DFT results

With r2SCAN, we obtain for SmCuS2 (space group P21/c, No. 14) (T/K = 300) a frequency below which heat is carried in 100 nm grains (50%) of 44 cm-1 and a frequency below which heat is carried in 100 nm grains (90%) of 130 cm-1.
With r2SCAN, we obtain for beta-ZrSi (T/K = 600) (remark: metallic, and in good metals electrons carry most of the heat; by r2SCAN, their part is 55 W/(m K) at 300 K; the lattice part leaves out scattering by electrons, so may be too high) a lattice thermal conductivity of 17 W/(m K), an isotopically pure lattice thermal conductivity of 18 W/(m K), a lattice thermal conductivity in 100 nm grains of 10 W/(m K), a lattice thermal diffusivity of 7.4 mm²/s, an isochoric heat capacity of 2.27 MJ/(m³ K) and a heat capacity weighted anharmonic linewidth percent of frequency of 0.75.
Calculations on Ta2O5 (space group C2/m, No. 12) with r2SCAN and r2SCAN+rVV10 yield a highest polar longitudinal frequency of 1016 cm-1.
With r2SCAN with spin–orbit coupling, we obtain for p-type carriers in LaP5 (space group P21/m, No. 11) (remark: The undoped crystal's own electrons and holes change the coefficient by 10 μV/K or more up to 10¹⁸ per cm³ at 300 K, up to 10¹⁹ at 600 K and up to 10²⁰ at 900 K, and the second set's often at heavier doping and lower temperature too. Those values, of which some even have their sign reversed, hang on the gap, and on giving electrons and holes the same relaxation time. r2SCAN usually makes a gap too narrow. HSE06 gives these bands a gap of 0.61 eV) a highest power factor over relaxation time (300 K) of 6.9 ×10¹⁰ W/(m K² s), a highest power factor over relaxation time (600 K) of 18 ×10¹⁰ W/(m K² s) and a highest power factor over relaxation time (900 K) of 27 ×10¹⁰ W/(m K² s).
Calculations on BaLaAgTe2S (space group Cmcm, No. 63) (T/K = 600) with r2SCAN+rVV10 yield a median free path (heat carriers) of 14 nm, a median speed (heat carriers) of 1.8 km/s and a median lifetime (heat carriers) of 7.5 ps.
With r2SCAN, we obtain for NaFeAs (space group P4/nmm, No. 129) a highest phonon frequency of 262 cm-1, a mean phonon frequency of 167 cm-1, a Debye temperature of the mean phonon frequency of 321 K, a widest phonon gap of 0 cm-1, a zero point energy of 31.1 meV/atom and an isochoric specific heat at 298 K of 0.459 J/(g K).
With r2SCAN, we obtain for Mg6GaO8 (space group Fm-3m, No. 225) a magnetic moment of 0.07 μB/atom.
With r2SCAN+U, we obtain for Ba2YFe3O8 (space group P4/mmm) (at 300 K) a median speed (heat carriers along the worst direction) of 2.2 km/s and a median lifetime (heat carriers along the worst direction) of 13 ps.
With r2SCAN+U, we obtain for MnSnO4 (space group Cmmm) a mean phonon frequency (Mn) of 329 cm-1, a mean phonon frequency (Sn) of 214 cm-1 and a mean phonon frequency (O) of 475 cm-1.
Calculations on Ba2MoO3F4 (space group Cc, No. 9) with r2SCAN (remark: signs depend on the cell's orientation) yield an ions' part of the Pockels coefficient (r33) of 11.7 pm/V, an ions' part of the Pockels coefficient (r31) of -9.34 pm/V, an ions' part of the Pockels coefficient (r51) of 6.95 pm/V, an ions' part of the Pockels coefficient (r53) of -6.05 pm/V, an ions' part of the Pockels coefficient (r23) of 4.27 pm/V and an ions' part of the Pockels coefficient (r21) of -4.25 pm/V.
Calculations on Sr4SnTe5 (space group I4/mmm, No. 139) with HSE06 with spin–orbit coupling yield a undoped Seebeck coefficient (600 K) of 14 μV/K and a undoped Seebeck coefficient (900 K) of -20 μV/K.
With r2SCAN, we obtain for α-Zn2SiO4 a strongest Raman line of 871 cm-1, a strongest Raman line percent of area of 45, a strongest Raman line efficiency of 22 ×10⁻⁹ per cm per sr, a total Raman efficiency of 49 ×10⁻⁹ per cm per sr and a mean electronic permittivity of 2.97.
With r2SCAN, we obtain for ScGa2AlO6 (space group C2/c) (at 300 K) a lattice thermal conductivity (a) of 10 W/(m K), a lattice thermal conductivity (b) of 11 W/(m K) and a lattice thermal conductivity (c) of 16 W/(m K).
Calculations on LiSO3F (space group C2/m, No. 12) with r2SCAN+rVV10 yield a mean on site force constant (Li) of 68 N/m, a mean on site force constant (S) of 1344 N/m, a mean on site force constant (O) of 422 N/m and a mean on site force constant (F) of 215 N/m.
With r2SCAN, we obtain for AgRhF4 (space group P21/c, No. 14) a static dielectric constant of 9.9.
With HSE06 with spin–orbit coupling, we obtain for conduction electrons in 2H-AgInO2 a Seebeck coefficient at 300 K (doping 1e+18 per cm³) of -352 μV/K, a Seebeck coefficient at 300 K (doping 1e+19 per cm³) of -167 μV/K and a Seebeck coefficient at 300 K (doping 1e+20 per cm³) of -48 μV/K.